Zn2YbAs2 (#164), (11-20) facet, d_slab = 6.2 Å | PBEsol | density of states within about 0.2 eV of the Fermi level: 2.152 states/eV per atom
Sn4AgRh2 (#166), ruthenium-on-rhodium substitution, substituted fraction x = 1/8 | r2SCAN+rVV10 | density of states within about 0.4 eV of the Fermi level: 0.416 states/eV per atom
TaNiO4 (#109), neutral hydrogen interstitial, 36-site supercell | PBEsol | largest shift of a host atom: 0.246 Å
HfZrVS6 (R3) | rVV10 | magnetic moment: 0.1 μB/atom
Al4Rh3 (#166), neutral hydrogen interstitial, 28-site supercell | r2SCAN+SOC | density of states within about 0.4 eV of the Fermi level: 0.368 states/eV per atom
V4C3 (#166), (11-20) facet, d_slab = 4.3 Å | r2SCAN | density of states within about 0.2 eV of the Fermi level: 0.624 states/eV per atom
Ga3InTe2Se2 (#8), ultrathin sheet, 1-layer slab | SevenNet-l3i5+D3(BJ) (machine-learned potential) | formation energy: -0.3 eV/atom
Ag2SnSSe2 (Cmc21), (010) surface, 10.9 Å film | PBEsol | surface energy: 0.2 J/m2